Computed values

We ran SevenNet-l3i5 (machine-learned potential) on Cu2RhPt (I4/mmm) (remark: doubtful: it relaxed to a cell whose proportions differ from the given one's by over 8%; without LO-TO splitting) and found that its maximum zone-center phonon frequency (no LO-TO splitting) is 197 cm^-1.